| Formula | Symmetry | experiment | Functional | Result |
|---|---|---|---|---|
| Al3IrSc2 | R-3m, rhombohedral | - | r2SCAN | interband imaginary permittivity ε″ at 3 eV 11; interband imaginary permittivity ε″ at 5 eV 9.6 |
| ZnRhRuV | F-43m, cubic | - | r2SCAN | zinc 3d occupation number per atom 9.9; DOS-weighted average of E − EF over occupied Zn 3d states -7.47 eV |
| NbNa2PN4 | I-4, tetragonal | - | r2SCAN | energy spacing of the two uppermost valence bands 0.00 eV |
| Nb3Ag2TeSe6 | Amm2, orthorhombic | - | r2SCAN | dNN(Nb–Se) 2.58 Å; dNN(Ag–Se) 2.70 Å; dNN(Te–Se) 2.75 Å |
| Be3Mn4Si3O12S | P-43n | density = 3.32 g/cm³ (helvite), bulk modulus = 111 GPa (helvite, single crystal, single-crystal compression) | r2SCAN+U | elastic shear modulus 47.3 GPa; elastic modulus 125 GPa; Poisson ratio (ν) 0.33; D_calc 3.23 g cm⁻³; bulk modulus 121 GPa; universal anisotropy index A^U 0.18 |
| CoCrTi2 | Fm-3m, cubic | - | r2SCAN | reflectance trough wavelength 420 nm; reflectivity at the dip 47 % |
| FeSrK2O4 | I-4, tetragonal | - | r2SCAN+U shifted to the HSE06 gap | energy at which direct absorption first reaches 1 per micrometre 3.11 eV; computed offset of the absorption onset above the band gap 0.00 eV; energy at which direct absorption first reaches 10 per micrometre 3.19 eV; α_direct at λ = 589 nm 0.00 per μm; ideal solar cell efficiency η (thickness L = 0.5 μm, direct absorption) 3.1 % |
| Sc4Mg3Co | P4/mmm | - | r2SCAN with spin–orbit coupling | orbital moment μL of Co for spins parallel to the c axis 0.043 μB; orbital moment of Co for a-axis magnetisation 0.045 μB |
| PaIn2BaCl8 | Pmmm, orthorhombic | - | r2SCAN+rVV10 | cell volume per atom 30.1 Å^3/atom |
| Ga4InCuTe8 | P-42m, tetragonal | - | r2SCAN+rVV10 | bulk modulus B 38 GPa |
| Pt6TaSc | P4/mmm, tetragonal | - | r2SCAN | mean Bader charge on scandium atoms 1.73 e; mean Bader charge on tantalum atoms 1.88 e; mean Bader charge on platinum atoms -0.60 e |
| Sc3CuSn3 | C2/m | - | r2SCAN | elastic constant C11 150 GPa; elastic constant C12 45.2 GPa; elastic constant C13 34.8 GPa; elastic constant C22 119 GPa; elastic constant C23 78.4 GPa; elastic constant C33 137 GPa |
| Ga3Ir4Mg | P4/mmm, tetragonal | - | r2SCAN | orbital-resolved DOS at EF for Ir 5d (eV⁻¹ per Ir atom) 0.18; orbital-resolved DOS at EF for Ga 4s (eV⁻¹ per Ga atom) 0.008; orbital-resolved DOS at EF for Ga 4p (eV⁻¹ per Ga atom) 0.070 |
| Zr2MgSc2 | P-3m1, trigonal | - | r2SCAN | dNN(Sc–Zr) 3.18 Å; nearest-neighbour Zr–Zr distance 3.18 Å; nearest-neighbour Mg–Mg distance 3.26 Å |
| TaCsI6 | C2/c, monoclinic | - | HSE06 | computed minimum direct band gap 1.65 eV; computed band gap including spin-orbit coupling 1.27 eV; computed spin-orbit-corrected direct band-gap energy 1.27 eV |
| SnIn2SrO6 | R3, rhombohedral | - | r2SCAN | electron DOS mass mde 0.25 m₀; conduction band effective density of states Nc at room temperature 3.2e+18 cm⁻³; CB1–CB2 separation 4.51 eV; effective mass of holes 6.7 m₀; mh* (DOS) 20 m₀; effective density of states in the valence band at room temperature 2.2e+21 cm⁻³ |
| Sn2CuBa | Cmcm, orthorhombic | - | r2SCAN | interband imaginary permittivity ε″ at 3 eV 13; interband imaginary permittivity ε″ at 5 eV 6.3 |
| LaAlO3 | C2/c | - | r2SCAN | mean Bader charge on lanthanum atoms 2.18 e; mean Bader charge on aluminum atoms 2.55 e; mean Bader charge on oxygen atoms -1.58 e |
| LaB12H12 | P31c | - | r2SCAN | main component Vzz of the EFG tensor at La -8.37 ×10²¹ V/m²; EFG asymmetry (La) 0.00; size of the La NMR quadrupolar coupling CQ 41.7 MHz; position of the highest-frequency peak in the lanthanum NQR spectrum 8.94 MHz |
| ThCr2Si2-type Co2RbSe2 | - | - | r2SCAN | elastic shear modulus 26.4 GPa; elastic modulus 65.1 GPa; Poisson ratio (ν) 0.23; D_calc 5.46 g cm⁻³; bulk modulus 40.1 GPa; universal anisotropy index A^U 0.17 |
| HgGdCsTe3 | Cmcm, orthorhombic | - | r2SCAN+rVV10 | mean Bader charge on cesium atoms 0.78 e; mean Bader charge on gadolinium atoms 1.77 e; mean Bader charge on mercury atoms 0.02 e; mean Bader charge on tellurium atoms -0.86 e |
| CuMg14AlO16 | P4/mmm | - | r2SCAN with spin–orbit coupling | magnitude of the valence-band spin splitting 0.00 meV; valence-band spin-splitting constant 0.00 eV Å; SOC-induced conduction-band spin splitting 0.00 meV; spin-splitting parameter α of the conduction band 0.00 eV Å |
| OsRuThGe2 | I-4m2, tetragonal | - | r2SCAN | computed band gap 0.00 eV |
| Co8Zr3Hf | R3m, rhombohedral | - | r2SCAN | maximum ρλ over the transport axes 18.3 ×10⁻¹⁶ Ω m²; spin polarization of the current 47 % |